Simulation summary

compound; symmetry; case; method; remark; result
Pt4BaSi4 (100) surface; I4/m; 4.2 Å thick film; optPBE-vdW; doubtful; average DOS within approximately ±0.2 eV of the Fermi level 0.442 states/eV per atom
Ni8Sb; I4/mmm; -; vdW-DF-C09; -; "average DOS within approximately ±0.2 eV of the Fermi level 1.449 states/eV per atom; electron spin polarization in an energy window around E_F -39.14 %; largest local magnetic moment (spin contribution) 0.274 μB"